Computed values

| Formula | Case | Functional | Remark | ¹⁷O quadrupolar coupling constant C_Q [MHz] |
|---|---|---|---|---|
| am-InGaZnO4 | O atom (bonded to 1 In, 1 Ga and 2 Zn; 3.29 Å from the defect) at an O vacancy holding two H (charge +2; as one H on metal and a hydroxyl; the missing O was bonded to 2 Ga and 1 Zn; nearest metals Ga at 1.8 Å, Ga at 1.9 Å, Zn at 2.5 Å, Zn at 3.9 Å and Ga at 3.9 Å) | HSE06 on r²SCAN geometries | such values missed their lab check; a learned potential made the glass | 3.94 |